{"formula": "Ca2Ag7", "sg": "Cmcm", "case": "(001) surface, 14.3 Å film", "xc": "SCAN", "workfunction [eV]": 4.0}
{"formula": "AuInSn2", "case": "(110) slab, about 7 Å thick (on the ordered crystal's own axes)", "xc": "r2SCAN", "workfunction [eV]": 4.2}
{"formula": "NiAs-type titanium(II) sulfide", "case": "(10-10) facet, 5.6 Å film", "xc": "PBE", "workfunction [eV]": 3.9}
{"formula": "TiNbSi4", "sg": "P2_1/m, no. 11", "case": "(010) facet, 7.1 Å film", "xc": "PW91", "workfunction [eV]": 4.4}
{"formula": "cuprostibite (dicopper antimonide)", "case": "(001) facet, 18.4 Å film", "xc": "PBEsol+D3(BJ)", "workfunction [eV]": 4.5}
{"formula": "TiFe", "sg": "Pm-3m, no. 221", "case": "(110) facet, 12.4 Å film", "xc": "PBEsol", "workfunction [eV]": 4.5}
{"formula": "TiIrO4", "sg": "Cmmm, no. 65", "case": "(100) facet, 9.5 Å film", "xc": "LDA", "workfunction [eV]": 6.2}
{"formula": "rock-salt indium(III) arsenide", "case": "(001) facet, 17.3 Å film", "xc": "PBE", "workfunction [eV]": 4.5, "measured": "InAs (zincblende, F-43m): work function 4.55 eV"}